First-principles data

Within LDA, the (111) facet of cesium hexachlorostannate (Cs2SnCl6) (Fm-3m) (17.3 Å thin film) is found to have a surface energy σ of 0.12 J/m².
Within r²SCAN, PbHg2SeTe2 (Cm) is found to have an average distance from Hg to its 4 nearest neighbors of 2.874 angstrom.
A neutral Si vacancy (next to 6 Hf and 2 Si) in C49 HfSi2 (Cmcm) (30-atom cell) was studied in PBEsol, where its mean radial displacement of the defect's first coordination shell (positive outward) equals -0.052 angstrom and its largest displacement of a host atom equals 0.281 angstrom.
In4NPAs2 (Cm) was studied in PET-OMat-S (machine-learned potential), where its atomic volume equals 24.9 Å³/atom.
the beta-CoGa (110) surface (12.2 Å thin film) was studied in MS2, where its electron work function equals 4.89 eV.
the Ga3Sb2P (010) surface (Imm2) (18.7 Å thin film) was studied in PBEsol, where its surface energy σ equals 0.57 J/m².
Within vdW-DF-cx, the FePtNi2 (110) surface (Pmmm) (8.3 Å thin film) is found to have an electron work function of 5.05 eV.
Within PBE+D3(BJ), Pt3Se4Te2 (P3m1) is found to have a mean density of states in a window of roughly ±0.2 eV centred on E_F of 0.336 states/eV per atom.
Within r²SCAN+rVV10, a freestanding sheet of Bi3SbSeSTe4 (remark: doubtful) is found to have an IP of 5.43 eV.
Within r²SCAN+rVV10, a freestanding sheet of ordered BiBr1.5I1.5 (Cm) (layer number N = 1) (remark: doubtful) is found to have an electron affinity of 3.89 eV.
In5P3Bi2 (I-4m2) was studied in PBEsol, where its a-axis lattice constant equals 4.377 angstrom, its c-axis lattice parameter equals 31.22 angstrom, its ρ_calc equals 6.024 g/cm^3, its nearest-neighbor distance averaged over all atoms equals 2.644 angstrom and its closest atom–atom distance equals 2.591 angstrom.
A neutral P vacancy in a sheet of H2P2ZrO6 (33-atom cell) was studied in PBE, where its geometric thickness (center to center of the outermost atoms) equals 6.109 angstrom, its mean radial displacement of the defect's first coordination shell (positive outward) equals -0.474 angstrom and its largest displacement of a host atom equals 1.584 angstrom.